Relaxed structures from a DFT study of interstitial O near the interface of amorphous SiO2 on amorphous InGaZnO4

They can include metastable forms and reference structures, such as a clean host or a free molecule. Learned potentials proposed many of the starting structures, and made any amorphous part.

A periodic cell (Ga20In20O151Si35Zn20, charge +1, net moment 1 μB), relaxed in r2SCAN:
246
Lattice="11 0 0 0 11 0 0 0 26.3236" pbc="T T T"
Si 9.341 10.099 0.103
O 4.76 10.297 0.081
O 7.646 9.981 0.165
O 6.735 1.905 0.412
O 9.78 0.564 0.479
O 1.563 7.481 0.52
Zn 8.851 2.162 0.615
O 4.655 3.761 0.588
Zn 0.463 5.791 0.589
Ga 6.3 0.166 0.728
O 2.17 2.511 0.738
O 2.104 10.427 0.819
In 5.42 5.813 0.934
O 9.557 6.03 1.001
O 6.65 7.493 1.164
O 10.021 9.04 1.161
In 8.647 7.586 1.896
Ga 0.936 8.734 1.89
Zn 3.021 3.886 1.976
In 1.907 1.01 2.199
O 9.071 3.239 2.198
O 1.088 4.744 2.201
O 6.076 10.799 2.494
O 4.322 5.419 2.688
Zn 4.64 9.388 2.68
O 2.736 8.464 2.826
Ga 10.718 3.62 2.866
O 10.986 7.491 3.087
O 6.03 2.852 3.178
O 0.747 10.252 3.152
O 3.528 10.942 3.326
O 0.488 2.033 3.357
Zn 7.883 2.482 3.476
O 3.173 2.551 3.452
Zn 3.692 7.006 3.745
O 8.187 8.557 3.678
Ga 5.574 4.521 3.786
Zn 7.429 10.298 3.849
O 7.035 5.639 3.911
Zn 0.828 5.922 3.899
In 5.046 1.222 4.008
Ga 2.272 9.841 4.14
O 8.578 0.832 4.241
O 5.161 8.241 4.25
O 10.392 4.536 4.503
In 10.661 0.612 4.664
In 9.991 8.187 4.791
Zn 6.865 7.421 4.855
O 2.443 6.151 4.951
Ga 2.562 2.219 5.168
In 8.43 4.932 5.35
O 6.196 10.915 5.279
O 1.764 0.57 5.416
O 4.795 4.586 5.456
O 7.309 3.152 5.607
O 2.671 9.028 5.702
O 8.63 6.947 5.846
O 10.526 9.862 5.793
O 4.262 1.896 5.939
Zn 5.066 9.351 5.948
O 0.24 7.014 6.104
O 10.119 1.853 6.325
O 1.875 3.572 6.272
Zn 10.879 3.648 6.317
Ga 3.178 4.968 6.276
In 7.928 1.206 6.358
Ga 1.956 7.524 6.496
Ga 5.65 3.483 6.729
O 6.223 7.958 6.91
O 9.454 4.757 7.275
In 2.009 10.488 7.256
O 3.214 6.444 7.407
Ga 10.018 6.613 7.475
O 6.15 1.816 7.621
O 4.259 10.142 7.57
O 8.102 10.508 7.586
Ga 4.521 0.962 7.677
O 6.531 4.884 7.723
Zn 9.993 9.845 7.664
O 4 3.927 7.908
Ga 7.51 8.776 7.95
Zn 5.347 6.586 8.056
O 1.624 8.598 8.165
O 2.766 1.26 8.28
Zn 10.393 1.66 8.34
O 9.23 8.101 8.275
O 8.51 2.195 8.47
Ga 2.428 3.054 8.482
O 0.33 10.973 8.472
Ga 7.956 4.004 8.59
O 0.424 6.12 8.723
O 0.589 3.232 8.773
Ga 6.883 1.38 9.386
In 2.303 6.97 9.389
O 4.403 7.597 9.503
Ga 10.784 4.674 9.633
O 5.072 0.675 9.699
O 6.851 9.003 9.676
In 4.778 9.587 9.73
Zn 4.929 4.179 9.854
O 8.948 4.924 9.865
O 6.654 3.194 9.97
Zn 0.908 9.628 9.961
O 3.192 3.07 10.276
O 3.399 5.609 10.609
O 6.199 5.86 10.6
O 2.853 10.098 10.726
O 10.278 10.278 10.838
O 7.639 0.609 10.916
In 3.104 1.115 10.865
In 8.352 9.524 11.003
O 1.391 8.014 11.077
Ga 7.946 5.845 11.167
O 0.474 4.96 11.334
Ga 4.761 6.725 11.335
O 9.781 2.488 11.365
Zn 2.329 4.272 11.528
O 9 7.331 11.532
Ga 10.554 0.862 11.764
In 7.767 2.571 11.79
O 1.26 1.531 11.902
O 4.739 8.503 12.054
In 0.182 6.892 12.325
O 5.729 2.707 12.482
O 7.883 4.551 12.521
Zn 10.376 3.905 12.595
In 2.663 8.937 12.701
O 3.597 1.206 12.988
O 7.546 9.385 13.039
O 4.487 5.685 13.079
O 9.912 0.048 13.373
O 2.159 6.869 13.414
Si 5.075 1.571 13.487
O 2.363 4.165 13.466
O 6.884 6.79 13.469
Zn 8.618 7.759 13.503
Ga 5.697 9.258 13.501
O 5.918 0.205 13.593
O 10.185 5.596 13.674
O 10.435 8.394 13.662
Zn 7.925 0.17 13.812
In 6.155 4.546 13.766
O 1.369 10.188 13.761
In 1.809 2.032 13.906
Si 3.056 5.594 13.913
O 8.188 2.077 14.017
O 10.803 2.728 14.099
Si 10.829 9.896 14.123
O 4.063 9.272 14.495
O 6.323 7.589 14.605
O 5.18 2.709 14.658
Si 9.434 2.561 14.963
Si 9.757 5.478 15.226
O 9.068 4.047 15.52
O 3.394 5.627 15.497
O 8.642 6.673 15.528
O 6.417 5.15 15.679
O 10.337 10.033 15.678
O 2.28 1.969 15.844
Si 7.022 6.593 15.821
Si 4.041 9.685 16.084
O 9.717 1.559 16.195
O 0.046 5.672 16.151
O 5.369 10.601 16.247
O 7.88 10.777 16.453
Si 9.493 0.018 16.64
O 2.727 10.477 16.558
O 4.389 3.7 17.025
Si 3.566 5.075 17.013
Si 2.475 1.005 17.097
O 4.245 8.425 17.059
Si 6.492 0.176 17.244
O 6.648 7.344 17.175
O 6.28 1.775 17.38
O 2.076 4.874 17.636
Si 0.581 5.49 17.657
Si 5.206 7.473 17.935
O 3.763 1.409 18.02
Si 4.942 2.518 17.959
O 4.407 6.077 17.984
O 1.199 1.04 18.084
O 9.914 10.775 18.167
O 0.608 6.985 18.281
O 10.566 4.553 18.506
O 6.426 10.507 18.714
Si 10.922 0.741 19.006
O 10.053 2.074 19.303
O 5.343 3.108 19.413
O 5.657 8.079 19.371
O 2.615 8.102 19.629
Si 1.162 7.385 19.732
Si 10.327 3.583 19.783
Si 5.83 9.614 19.923
O 0.377 0.044 20.378
O 3.117 4.023 20.424
O 4.313 9.99 20.366
O 0.16 8.415 20.473
O 1.327 6.035 20.595
O 0.653 3.518 20.692
Si 4.696 3.868 20.674
O 9.105 4.126 20.718
O 5.259 5.379 20.868
Si 3.324 8.829 20.904
Si 1.773 4.577 21.105
Si 0.607 9.746 21.3
O 6.712 9.784 21.256
O 2.157 9.563 21.744
O 4.056 7.672 21.785
O 4.957 3.024 22.025
Si 5.025 6.412 22.093
Si 8.821 3.971 22.305
O 6.495 6.96 22.435
O 7.532 3.043 22.555
O 10.773 9.897 22.65
O 1.941 4.702 22.699
Si 6.72 10.371 22.791
O 6.043 0.839 22.866
O 8.907 8.058 22.863
Si 6.095 2.437 23.005
O 10.16 3.418 23.019
O 8.552 5.417 23.057
O 8.293 10.618 23.127
Si 7.866 6.896 23.245
O 4.392 5.557 23.346
Si 9.425 9.511 23.406
O 6.047 9.368 23.842
Si 2.938 5.053 23.906
O 5.762 2.885 24.53
Si 10.579 3.432 24.59
O 2.373 6.343 24.725
O 0.749 2.345 24.831
O 2.982 3.694 24.803
O 7.59 6.944 24.853
O 9.742 9.478 24.983
O 3.003 0.919 25.142
O 2.845 9.083 25.083
O 10.918 4.923 25.183
O 9.143 3.166 25.341
Si 2.258 2.366 25.441
In 8.717 5.268 25.637
In 6.186 8.463 25.645
Si 2.763 7.571 25.71
Si 3.161 10.47 25.906
Si 5.952 3.219 26.099
O 4.317 7.28 26.192
O 6.884 4.559 26.313

A periodic cell (Ga20In20O151Si35Zn20, charge +1, net moment 1 μB), relaxed in r2SCAN:
246
Lattice="11 0 0 0 11 0 0 0 26.3236" pbc="T T T"
Si 9.34 10.1 0.103
O 4.76 10.297 0.081
O 7.645 9.982 0.165
O 6.734 1.905 0.412
O 9.78 0.565 0.479
O 1.562 7.481 0.52
Zn 8.85 2.162 0.615
O 4.655 3.762 0.587
Zn 0.463 5.791 0.589
Ga 6.3 0.166 0.727
O 2.171 2.511 0.737
O 2.104 10.428 0.819
In 5.42 5.813 0.934
O 9.557 6.03 1.001
O 6.65 7.493 1.164
O 10.021 9.041 1.161
In 8.647 7.586 1.896
Ga 0.935 8.734 1.89
Zn 3.021 3.886 1.976
In 1.908 1.01 2.199
O 9.07 3.24 2.197
O 1.087 4.744 2.2
O 6.076 10.799 2.493
O 4.321 5.419 2.688
Zn 4.64 9.388 2.679
O 2.736 8.464 2.825
Ga 10.717 3.62 2.866
O 10.986 7.491 3.087
O 6.03 2.852 3.177
O 0.747 10.252 3.151
O 3.528 10.942 3.325
O 0.487 2.033 3.355
Zn 7.882 2.483 3.476
O 3.173 2.551 3.452
Zn 3.691 7.006 3.745
O 8.187 8.557 3.678
Ga 5.574 4.52 3.786
Zn 7.429 10.299 3.848
O 7.034 5.639 3.91
Zn 0.828 5.922 3.899
In 5.046 1.222 4.009
Ga 2.273 9.841 4.139
O 8.578 0.832 4.24
O 5.16 8.241 4.25
O 10.392 4.536 4.502
In 10.661 0.613 4.663
In 9.99 8.187 4.791
Zn 6.864 7.421 4.855
O 2.443 6.151 4.951
Ga 2.562 2.22 5.168
In 8.429 4.933 5.35
O 6.196 10.915 5.279
O 1.763 0.57 5.416
O 4.795 4.586 5.455
O 7.309 3.151 5.606
O 2.67 9.028 5.702
O 8.629 6.947 5.846
O 10.524 9.863 5.793
O 4.262 1.896 5.939
Zn 5.066 9.352 5.947
O 0.239 7.014 6.103
O 10.119 1.853 6.324
O 1.875 3.572 6.272
Zn 10.879 3.649 6.317
Ga 3.178 4.969 6.276
In 7.928 1.206 6.357
Ga 1.955 7.525 6.496
Ga 5.65 3.483 6.729
O 6.223 7.959 6.909
O 9.454 4.757 7.274
In 2.01 10.489 7.256
O 3.214 6.444 7.406
Ga 10.018 6.613 7.475
O 6.15 1.817 7.62
O 4.259 10.142 7.569
O 8.101 10.51 7.587
Ga 4.521 0.962 7.678
O 6.531 4.885 7.722
Zn 9.992 9.845 7.664
O 4 3.927 7.908
Ga 7.509 8.777 7.95
Zn 5.347 6.586 8.054
O 1.623 8.598 8.165
O 2.766 1.26 8.28
Zn 10.393 1.66 8.339
O 9.23 8.101 8.274
O 8.511 2.196 8.469
Ga 2.428 3.054 8.482
O 0.33 10.973 8.472
Ga 7.956 4.004 8.59
O 0.424 6.12 8.723
O 0.589 3.233 8.773
Ga 6.885 1.38 9.385
In 2.303 6.97 9.389
O 4.403 7.597 9.502
Ga 10.784 4.674 9.633
O 5.073 0.675 9.698
O 6.851 9.003 9.676
In 4.778 9.587 9.73
Zn 4.929 4.178 9.853
O 8.949 4.924 9.864
O 6.654 3.194 9.969
Zn 0.908 9.629 9.961
O 3.191 3.07 10.276
O 3.399 5.609 10.608
O 6.199 5.86 10.6
O 2.853 10.098 10.725
O 10.278 10.279 10.838
O 7.64 0.609 10.915
In 3.104 1.115 10.865
In 8.352 9.525 11.003
O 1.391 8.014 11.076
Ga 7.947 5.845 11.167
O 0.474 4.96 11.334
Ga 4.762 6.726 11.333
O 9.781 2.489 11.365
Zn 2.329 4.273 11.527
O 9.001 7.331 11.531
Ga 10.554 0.862 11.763
In 7.767 2.571 11.789
O 1.26 1.531 11.902
O 4.739 8.503 12.053
In 0.181 6.892 12.324
O 5.73 2.708 12.481
O 7.883 4.551 12.521
Zn 10.376 3.905 12.595
In 2.663 8.937 12.7
O 3.598 1.206 12.987
O 7.546 9.386 13.039
O 4.487 5.685 13.078
O 9.912 0.048 13.373
O 2.159 6.869 13.413
Si 5.075 1.571 13.486
O 2.363 4.165 13.466
O 6.884 6.791 13.469
Zn 8.618 7.76 13.502
Ga 5.697 9.258 13.5
O 5.918 0.205 13.593
O 10.185 5.596 13.674
O 10.435 8.394 13.661
Zn 7.925 0.17 13.81
In 6.155 4.546 13.765
O 1.369 10.188 13.76
In 1.809 2.032 13.905
Si 3.057 5.595 13.912
O 8.188 2.077 14.016
O 10.803 2.728 14.098
Si 10.829 9.896 14.122
O 4.062 9.272 14.495
O 6.323 7.589 14.604
O 5.18 2.71 14.656
Si 9.434 2.562 14.962
Si 9.757 5.479 15.226
O 9.068 4.047 15.519
O 3.394 5.627 15.497
O 8.642 6.673 15.527
O 6.417 5.149 15.679
O 10.337 10.033 15.678
O 2.28 1.968 15.843
Si 7.022 6.593 15.82
Si 4.041 9.684 16.084
O 9.717 1.559 16.194
O 0.046 5.673 16.151
O 5.369 10.599 16.248
O 7.88 10.777 16.453
Si 9.493 0.018 16.639
O 2.728 10.476 16.558
O 4.389 3.699 17.024
Si 3.566 5.075 17.013
Si 2.475 1.004 17.096
O 4.245 8.424 17.057
Si 6.492 0.175 17.244
O 6.648 7.344 17.175
O 6.28 1.774 17.38
O 2.076 4.874 17.635
Si 0.581 5.491 17.656
Si 5.206 7.472 17.935
O 3.763 1.409 18.019
Si 4.942 2.518 17.958
O 4.407 6.077 17.984
O 1.199 1.039 18.084
O 9.914 10.776 18.167
O 0.609 6.986 18.28
O 10.567 4.554 18.507
O 6.426 10.507 18.714
Si 10.922 0.742 19.006
O 10.054 2.075 19.302
O 5.343 3.108 19.413
O 5.656 8.079 19.37
O 2.616 8.102 19.629
Si 1.163 7.385 19.732
Si 10.328 3.584 19.783
Si 5.83 9.614 19.923
O 0.376 0.044 20.378
O 3.117 4.024 20.423
O 4.314 9.99 20.367
O 0.161 8.415 20.473
O 1.327 6.035 20.594
O 0.653 3.518 20.692
Si 4.696 3.868 20.673
O 9.105 4.127 20.718
O 5.258 5.379 20.868
Si 3.324 8.829 20.904
Si 1.774 4.578 21.104
Si 0.607 9.747 21.3
O 6.713 9.784 21.255
O 2.157 9.564 21.744
O 4.056 7.672 21.786
O 4.956 3.025 22.024
Si 5.025 6.413 22.094
Si 8.821 3.971 22.305
O 6.496 6.96 22.434
O 7.531 3.044 22.554
O 1.942 4.702 22.698
O 10.774 9.897 22.65
Si 6.72 10.371 22.79
O 6.043 0.84 22.864
O 8.907 8.059 22.863
Si 6.095 2.437 23.004
O 10.16 3.418 23.019
O 8.553 5.418 23.057
O 8.293 10.618 23.127
Si 7.866 6.896 23.244
O 4.393 5.558 23.347
Si 9.425 9.511 23.406
O 6.047 9.369 23.841
Si 2.938 5.053 23.906
O 5.761 2.884 24.529
Si 10.579 3.432 24.59
O 2.373 6.343 24.725
O 0.749 2.345 24.831
O 2.983 3.693 24.802
O 7.59 6.944 24.853
O 9.742 9.478 24.983
O 3.003 0.919 25.142
O 2.844 9.083 25.082
O 10.918 4.923 25.183
O 9.143 3.166 25.34
Si 2.258 2.366 25.44
In 8.717 5.268 25.637
In 6.185 8.464 25.645
Si 2.763 7.571 25.71
Si 3.16 10.47 25.906
Si 5.952 3.219 26.099
O 4.317 7.28 26.192
O 6.884 4.559 26.312

A periodic cell (Ga20In20O151Si35Zn20, charge +1, net moment 1 μB), relaxed in r2SCAN:
246
Lattice="11 0 0 0 11 0 0 0 26.3236" pbc="T T T"
O 6.885 4.558 0.002
Si 9.327 10.092 0.113
O 4.754 10.3 0.07
O 7.633 9.98 0.18
O 6.73 1.904 0.409
O 9.777 0.561 0.458
O 1.554 7.486 0.511
Zn 8.849 2.159 0.594
O 4.649 3.762 0.58
Zn 0.455 5.794 0.577
Ga 6.29 0.168 0.725
O 2.168 2.508 0.727
O 2.103 10.427 0.81
In 5.409 5.815 0.921
O 9.547 6.034 0.984
O 6.631 7.499 1.162
O 10.009 9.047 1.184
In 8.629 7.581 1.882
Ga 0.935 8.728 1.886
Zn 3.02 3.882 1.964
In 1.914 1.006 2.19
O 9.077 3.23 2.182
O 1.09 4.739 2.184
O 6.071 10.797 2.491
O 4.322 5.417 2.681
Zn 4.639 9.38 2.671
Ga 10.726 3.609 2.846
O 2.743 8.458 2.82
O 0 7.476 3.075
O 0.753 10.244 3.146
O 6.036 2.845 3.169
O 0.493 2.024 3.35
O 3.529 10.938 3.321
O 3.176 2.55 3.447
Zn 7.888 2.469 3.456
Zn 3.697 7.002 3.744
O 8.186 8.546 3.672
Ga 5.576 4.515 3.77
Zn 7.43 10.289 3.837
O 7.036 5.635 3.897
Zn 0.842 5.911 3.888
In 5.051 1.216 4.001
Ga 2.277 9.833 4.137
O 8.585 0.82 4.223
O 5.166 8.238 4.245
O 10.402 4.524 4.482
In 10.667 0.594 4.651
In 9.999 8.175 4.769
O 2.453 6.136 4.949
Zn 6.868 7.413 4.85
Ga 2.567 2.205 5.162
In 8.438 4.923 5.32
O 6.207 10.913 5.275
O 1.768 0.557 5.41
O 4.801 4.577 5.443
O 7.318 3.142 5.597
O 2.683 9.014 5.697
O 8.643 6.936 5.834
O 10.549 9.839 5.777
O 4.266 1.884 5.931
Zn 5.071 9.348 5.941
O 0.253 7.006 6.084
In 7.932 1.19 6.342
O 10.123 1.832 6.312
O 1.881 3.555 6.282
Zn 10.881 3.624 6.285
Ga 3.187 4.958 6.271
Ga 1.966 7.513 6.501
Ga 5.663 3.483 6.713
O 6.232 7.949 6.896
O 9.47 4.738 7.235
In 2.02 10.47 7.251
O 3.234 6.433 7.407
Ga 10.034 6.588 7.444
O 8.139 10.477 7.545
O 6.153 1.82 7.611
Zn 10.019 9.796 7.646
O 4.274 10.133 7.568
Ga 4.523 0.954 7.672
O 6.537 4.886 7.713
O 4.007 3.911 7.896
Ga 7.524 8.764 7.931
Zn 5.322 6.601 8.038
O 1.629 8.582 8.158
O 2.763 1.246 8.264
Zn 10.39 1.63 8.322
O 9.235 8.053 8.286
O 8.515 2.203 8.454
Ga 2.42 3.038 8.451
O 0.333 10.947 8.457
Ga 7.97 4.003 8.562
O 0.47 6.101 8.682
O 0.583 3.201 8.783
Ga 6.869 1.438 9.37
In 2.318 6.978 9.409
O 4.397 7.609 9.505
Ga 10.834 4.676 9.615
O 5.067 0.688 9.683
O 6.885 8.983 9.666
In 4.809 9.591 9.746
Zn 4.919 4.147 9.829
O 8.99 4.995 9.777
O 6.675 3.245 9.988
Zn 0.917 9.646 9.982
O 3.18 3.065 10.249
O 3.465 5.586 10.616
O 6.257 5.959 10.571
O 2.854 10.094 10.72
O 7.631 0.634 10.851
In 3.095 1.116 10.861
Ga 8.017 6.117 10.86
O 10.312 10.353 10.855
In 8.375 9.623 10.975
O 1.377 8.009 11.088
O 0.515 4.987 11.312
O 9.7 2.524 11.447
Ga 4.782 6.716 11.358
Zn 2.367 4.262 11.531
O 8.996 7.424 11.611
Ga 10.552 0.914 11.826
O 1.25 1.622 11.924
In 7.673 2.489 11.873
O 4.76 8.478 12.065
O 7.991 4.68 12.275
In 0.157 6.923 12.373
O 5.748 2.673 12.619
Zn 10.576 3.847 12.598
In 2.692 8.972 12.712
O 3.598 1.107 12.933
O 7.573 9.456 12.912
O 4.51 5.697 13.158
O 7.311 5.213 13.27
O 9.888 0.063 13.407
O 2.138 6.904 13.435
O 2.381 4.182 13.471
O 5.923 0.14 13.622
Si 5.045 1.498 13.563
O 10.195 5.532 13.648
Zn 8.485 7.858 13.603
Ga 5.745 9.176 13.555
O 10.384 8.399 13.701
O 1.341 10.198 13.737
Zn 7.897 0.159 13.903
Si 3.034 5.639 13.921
In 1.885 1.982 13.958
O 8.188 2.098 14.049
O 10.837 2.688 14.116
Si 10.81 9.902 14.138
In 5.578 4.146 14.318
O 6.597 7.752 14.483
O 4.052 9.242 14.5
O 4.813 2.337 14.912
Si 9.464 2.56 14.977
Si 9.754 5.475 15.209
O 9.082 4.043 15.524
O 3.394 5.6 15.507
O 8.635 6.658 15.455
O 6.334 5.315 15.734
Si 6.984 6.754 15.712
O 10.349 10.044 15.704
O 2.018 2.009 15.944
O 0.041 5.701 16.137
Si 4.033 9.701 16.076
O 9.727 1.569 16.221
O 5.374 10.588 16.259
O 7.878 10.807 16.418
O 2.723 10.532 16.488
Si 9.493 0.03 16.654
Si 2.422 1.014 17.119
O 4.396 3.769 17.072
Si 3.557 5.133 17.065
O 6.651 7.458 17.123
O 4.199 8.464 17.087
Si 6.49 0.193 17.233
O 6.279 1.792 17.383
O 2.063 4.944 17.667
Si 0.553 5.53 17.654
Si 4.932 2.53 17.948
Si 5.231 7.53 17.912
O 3.74 1.442 17.985
O 4.418 6.14 17.997
O 1.226 0.928 18.201
O 9.876 10.778 18.189
O 0.56 7.021 18.288
O 10.546 4.574 18.489
O 6.453 10.536 18.711
Si 10.886 0.725 19.052
O 10.048 2.091 19.283
O 5.332 3.085 19.421
O 5.682 8.106 19.362
O 2.594 8.138 19.609
Si 1.151 7.406 19.731
Si 10.315 3.6 19.764
Si 5.848 9.638 19.914
O 4.326 10.01 20.347
O 3.109 4.012 20.424
O 0.252 0.052 20.462
O 0.155 8.417 20.505
O 1.346 6.048 20.574
O 0.639 3.538 20.673
Si 4.69 3.859 20.672
O 9.095 4.139 20.706
O 5.244 5.376 20.856
Si 3.323 8.858 20.877
Si 1.768 4.586 21.09
Si 0.593 9.747 21.337
O 6.723 9.805 21.252
O 2.165 9.61 21.718
O 4.044 7.687 21.755
O 4.952 3.026 22.03
Si 5.006 6.423 22.068
Si 8.815 3.976 22.292
O 6.478 6.964 22.418
O 7.531 3.042 22.543
O 1.921 4.709 22.688
O 10.811 9.84 22.724
Si 6.739 10.379 22.788
O 6.057 0.844 22.879
O 8.891 8.05 22.861
Si 6.097 2.442 23.003
O 10.157 3.427 23.005
O 8.535 5.415 23.055
O 8.316 10.615 23.124
Si 7.842 6.893 23.235
O 4.371 5.574 23.326
Si 9.425 9.487 23.424
O 6.066 9.371 23.835
Si 2.923 5.059 23.891
O 5.768 2.898 24.526
Si 10.574 3.435 24.576
O 2.358 6.344 24.719
O 0.743 2.348 24.821
O 2.975 3.698 24.789
O 7.56 6.935 24.844
O 9.706 9.431 25.007
O 2.997 0.922 25.129
O 2.839 9.086 25.07
O 10.909 4.925 25.174
O 9.136 3.167 25.323
Si 2.252 2.37 25.428
In 8.708 5.269 25.618
In 6.176 8.467 25.638
Si 2.753 7.574 25.698
Si 3.155 10.473 25.893
Si 5.951 3.222 26.098
O 4.307 7.282 26.18

A periodic cell (Ga20In20O151Si35Zn20, charge +1, net moment 1 μB), relaxed in r2SCAN:
246
Lattice="11 0 0 0 11 0 0 0 26.3236" pbc="T T T"
O 6.892 4.552 0.049
Si 9.326 10.093 0.119
O 4.726 10.291 0.11
O 7.632 9.982 0.177
O 6.712 1.898 0.399
O 9.773 0.563 0.467
O 1.55 7.477 0.525
Zn 8.834 2.155 0.594
O 4.636 3.771 0.572
Zn 0.461 5.787 0.575
Ga 6.276 0.162 0.723
O 2.147 2.505 0.722
O 2.065 10.419 0.809
In 5.414 5.813 0.95
O 9.561 6.024 1.012
O 6.66 7.481 1.171
O 10.004 9.047 1.188
In 8.653 7.574 1.92
Ga 0.916 8.742 1.889
Zn 3.003 3.885 1.955
In 1.877 1.01 2.187
O 9.055 3.231 2.178
O 1.071 4.741 2.192
O 6.056 10.802 2.49
O 4.297 5.422 2.685
Zn 4.603 9.395 2.658
O 2.701 8.47 2.827
Ga 10.693 3.626 2.859
O 10.956 7.496 3.096
O 0.723 10.266 3.142
O 6.007 2.862 3.161
O 3.499 10.942 3.311
O 0.475 2.048 3.364
O 3.152 2.551 3.424
Zn 7.862 2.493 3.462
Zn 3.658 7.01 3.738
O 8.166 8.557 3.691
Ga 5.55 4.525 3.782
O 7.012 5.647 3.908
Zn 0.81 5.923 3.875
Zn 7.399 10.296 3.852
In 5.025 1.221 3.98
Ga 2.242 9.852 4.144
O 8.557 0.832 4.226
O 5.13 8.244 4.229
O 10.357 4.552 4.492
In 10.639 0.61 4.649
In 9.964 8.184 4.807
O 2.411 6.156 4.939
Zn 6.824 7.421 4.851
Ga 2.532 2.227 5.137
O 6.158 10.913 5.27
O 1.751 0.569 5.39
O 4.761 4.604 5.447
In 8.398 4.96 5.364
O 7.293 3.165 5.573
O 2.636 9.015 5.702
O 10.587 9.848 5.783
O 4.24 1.914 5.892
O 8.585 6.974 5.876
Zn 5.021 9.331 5.926
O 0.188 7.003 6.129
In 7.913 1.231 6.333
O 10.108 1.865 6.303
O 1.854 3.565 6.271
Zn 10.857 3.661 6.292
Ga 3.145 4.983 6.275
Ga 1.899 7.523 6.502
Ga 5.636 3.507 6.701
O 6.185 7.94 6.912
In 1.959 10.49 7.236
O 9.44 4.771 7.283
O 3.022 6.388 7.448
Ga 9.993 6.623 7.517
O 4.233 10.155 7.53
O 8.149 10.494 7.464
Ga 4.483 0.98 7.601
O 6.12 1.829 7.58
Zn 10.019 9.83 7.644
O 6.574 4.905 7.651
Ga 7.505 8.808 7.848
O 3.99 3.899 7.892
O 2.735 1.256 8.207
O 1.572 8.619 8.184
Zn 10.358 1.664 8.321
Zn 5.622 6.6 8.299
O 9.2 8.121 8.307
O 8.479 2.208 8.43
Ga 2.384 3.03 8.441
O 0.3 10.992 8.477
Ga 7.963 4.014 8.553
O 0.558 3.238 8.774
O 0.339 6.149 8.813
Ga 6.802 1.461 9.358
In 2.259 6.958 9.394
O 4.333 7.635 9.476
O 6.813 9.062 9.562
In 4.74 9.623 9.641
O 5.026 0.709 9.655
Ga 10.771 4.653 9.679
Zn 4.837 4.115 9.769
O 6.612 3.281 9.906
O 8.935 4.843 9.916
Zn 0.927 9.627 9.971
O 3.135 3.038 10.251
O 6.248 6.09 10.371
O 3.463 5.569 10.592
O 2.85 10.091 10.711
O 7.681 0.678 10.787
In 8.354 9.637 10.807
In 3.164 1.104 10.922
O 10.32 10.292 10.88
Ga 7.896 5.813 11.141
O 1.387 7.983 11.113
Ga 4.763 6.78 11.237
O 9.806 2.488 11.434
O 0.503 4.948 11.371
Zn 2.345 4.264 11.521
O 8.966 7.232 11.609
In 7.772 2.602 11.745
Ga 10.61 0.863 11.836
O 1.31 1.562 11.969
O 4.764 8.473 12.084
O 5.708 2.303 12.27
In 0.138 6.875 12.365
O 7.489 4.577 12.455
Zn 10.529 3.836 12.658
In 2.703 8.935 12.713
O 7.54 9.463 12.739
O 3.609 0.921 13.03
O 4.568 5.781 13.098
O 9.935 0.024 13.424
O 2.159 6.859 13.437
Zn 8.513 7.905 13.404
Si 5.086 1.404 13.52
In 5.703 4.083 13.509
O 2.521 4.159 13.457
Ga 5.777 9.173 13.542
Zn 7.949 0.198 13.682
O 10.111 5.519 13.703
O 10.371 8.35 13.691
O 5.983 0.079 13.773
O 1.36 10.1 13.786
Si 3.107 5.637 13.925
In 1.944 1.991 13.972
O 8.256 2.109 13.999
O 10.893 2.667 14.141
Si 10.822 9.837 14.162
O 6.853 7.804 14.522
O 4.132 9.154 14.557
O 4.974 2.52 14.666
Si 9.508 2.507 14.986
O 7.069 4.822 14.97
Si 9.833 5.427 15.298
O 3.488 5.647 15.501
O 9.227 3.969 15.662
O 10.332 9.943 15.717
O 8.804 6.623 15.8
O 2.143 2.069 15.947
O 6.391 5.535 15.877
Si 7.249 7.023 15.874
O 0.205 5.625 16.112
Si 4.061 9.694 16.106
O 9.746 1.469 16.192
O 5.394 10.571 16.336
O 2.757 10.565 16.457
O 7.904 10.71 16.564
Si 9.513 10.949 16.682
O 4.511 3.764 17.039
Si 3.667 5.123 17.033
Si 2.49 1.044 17.115
O 6.674 7.659 17.202
O 4.16 8.486 17.171
Si 6.519 0.168 17.306
O 6.34 1.777 17.407
Si 0.672 5.499 17.65
O 2.194 4.949 17.685
O 3.803 1.455 17.993
Si 5.001 2.537 17.953
O 4.564 6.125 17.956
Si 5.222 7.589 17.98
O 1.284 0.97 18.181
O 9.979 10.733 18.201
O 0.628 6.998 18.271
O 10.658 4.545 18.483
O 6.417 10.556 18.802
Si 10.959 0.721 19.042
O 10.097 2.073 19.27
O 5.371 3.114 19.425
O 5.658 8.117 19.445
Si 1.161 7.395 19.735
O 2.618 8.11 19.656
Si 10.374 3.579 19.757
Si 5.825 9.654 20
O 0.351 0.058 20.45
O 3.137 4.049 20.424
O 4.303 10.006 20.443
O 0.155 8.422 20.477
O 1.316 6.035 20.586
O 0.681 3.507 20.692
Si 4.713 3.872 20.679
O 9.138 4.124 20.676
O 5.281 5.381 20.888
Si 3.314 8.827 20.944
Si 1.785 4.586 21.102
Si 0.594 9.739 21.335
O 6.717 9.811 21.322
O 4.034 7.656 21.816
O 2.141 9.549 21.783
O 4.954 3.019 22.029
Si 5.021 6.41 22.112
Si 8.828 3.978 22.262
O 7.536 3.049 22.506
O 6.477 6.988 22.458
O 1.944 4.718 22.696
O 10.769 9.873 22.691
O 6.051 0.861 22.929
O 8.889 8.064 22.872
Si 6.723 10.392 22.854
Si 6.108 2.462 23.008
O 10.156 3.425 22.998
O 8.547 5.423 22.999
Si 7.861 6.887 23.24
O 8.296 10.626 23.195
O 4.397 5.546 23.363
Si 9.417 9.499 23.441
Si 2.94 5.041 23.912
O 6.031 9.389 23.892
O 5.794 2.953 24.522
Si 10.562 3.43 24.571
O 0.729 2.34 24.814
O 2.975 3.667 24.785
O 2.377 6.318 24.751
O 7.59 6.912 24.851
O 9.733 9.435 25.016
O 2.981 0.903 25.135
O 2.833 9.069 25.084
O 10.899 4.918 25.175
O 9.123 3.162 25.317
Si 2.236 2.351 25.427
In 8.71 5.258 25.657
Si 2.758 7.561 25.722
In 6.194 8.444 25.663
Si 3.136 10.458 25.908
Si 5.947 3.231 26.106
O 4.312 7.282 26.212
